Computed values

With GGA-PBEsol, we obtain for BaLiAgGeSe4 (space group I-4) (+2% uniaxial strain parallel to [001]) a lowest Γ-point phonon frequency excluding acoustic modes (imaginary reported as negative) of 38.25 cm⁻¹. With revPBE, we obtain for MgBe2As2 (space group P-3m1) a lowest Γ-point phonon frequency excluding acoustic modes (imaginary reported as negative) of 93.36 cm⁻¹.